First-principles data

amorphous In-Ga mixed oxide with a molar In-to-Ga ratio of 3:1, O atom (bonded to 4 In; 2.58 Å from the defect) at interstitial H (charge -1; as a hydroxyl; nearest metals In at 2.5 Å, In at 2.7 Å, In at 2.7 Å, In at 2.7 Å and In at 2.8 Å) by LAK on r²SCAN geometries (remark: such values missed their lab check; a learned potential made the glass; it may ionize in a larger cell; metals trap two of the electrons, and in HSE06 such forms are almost never as stable as charge +1) => ¹⁷O quadrupolar coupling constant C_Q 2.89 MHz
the aqueous oxidation of the Si-C bond of Si(OH)3-CH2SiH3 (a cluster model of SiC or SiCO) by H2O2, 3 further explicit waters, etchant at 1 mol/L, multistep oxidation by ωB97M-V/C-PCM//B3LYP-D4 (remark: this method missed its lab check) => Gibbs free energy of the reactant complex relative to the separated reactants at 25 °C 15.3 kJ/mol, relative Gibbs energy of the intermediate adduct (25 °C, separated reactants taken as zero) 102.0 kJ/mol, Gibbs energy of the second transition state relative to the separated reactants (C-O forms, Si-C breaks, O-O breaks and H transfer, 25 °C) 166.0 kJ/mol, Gibbs free energy of the product complex relative to the separated reactants at 25 °C -301.4 kJ/mol